| formula | space group | system | method | result |
|---|---|---|---|---|
| monoclinic PbZnCd2SSe3 | Pm | - | PBEsol | static dielectric constant ε_0 12.7 |
| ilmenite-type ZnSiO3 | - | (11-20) surface plane, film thickness 4.8 Å | r²SCAN+D3(BJ)-ATM | electron affinity (EA) 3.73 eV |